DFT results

| Compound | Space group | System | Functional | Result |
|---|---|---|---|---|
| γ-Ta₂Ba₄O₉ | P6₃/m | - | r²SCAN | energy of formation -3.23 eV/atom |
| Sn3Si5 | P3m1 | - | GFN1-xTB (tight binding) | shear modulus (Hill average) 17.65 GPa; Young's modulus (Hill average) 48.04 GPa; elastic constant C11 77.89 GPa; elastic constant C12 32.50 GPa; elastic constant C13 48.94 GPa; elastic constant C33 127.5 GPa |
| In4Ga3Sb7 | Cm | neutral Ga vacancy (site 1 of 3), 42-atom cell | r²SCAN | mean outward shift of the defect site's first shell of neighbours -0.170 Å; largest shift of a host atom 0.365 Å |
| platinum(II,IV) oxide | Pm3̄n | (1 1 1) slab, 6.4 Å slab | r²SCAN | density of states within about 0.2 eV of the Fermi level 0.786 states/eV per atom |